DFT results

CaAgZn4 [F-43m] by LDA => density of states within about 0.4 eV of the Fermi level 0.404 states/eV per atom